crystal & case & method & remark & initial-state O 1s core-level binding energy shift relative to the O average in the defect-free film [eV] & initial-state contribution to the O 1s binding energy shift, referenced to the same atom with no defect present [eV] \\
\hline
amorphous InGaZnO$_4$ (a-InGaZnO$_4$) & O atom (bonded to 1 In, 1 Ga and 1 Zn; to 1 In, 1 Ga and 2 Zn without the defect; 2.40 Å from the defect) at an O vacancy holding two H (charge 0; as two H on metals; the missing O was bonded to 1 In, 1 Ga and 1 Zn; nearest metals Ga at 1.9 Å, Zn at 2.3 Å, In at 2.5 Å, Ga at 2.8 Å and Ga at 3.1 Å) & r2SCAN & not checked against measurements; a learned potential made the glass; includes a lasting rearrangement of the glass; with the core hole its sign may differ & 0.31 & -0.44 \\
amorphous InGaZnO_x (In/Ga/Zn molar ratio 1/3/6) & O atom (bonded to 1 In and 3 Zn; 2.82 Å from the defect) at an O vacancy holding one H (charge -1; as H on metal; the missing O was bonded to 2 Ga and 1 Zn; nearest metals Ga at 1.8 Å, Zn at 2.0 Å, Ga at 2.4 Å, Zn at 2.5 Å and Zn at 3.1 Å) & r2SCAN & not checked against measurements; a learned potential made the glass; it may ionize in a larger cell; metals trap two of the electrons, and in HSE06 such forms are almost never as stable as charge +1; without the cell's charged background, about 0.2 eV higher per unit of positive charge; with the core hole its sign may differ & -0.02 & -0.16 \\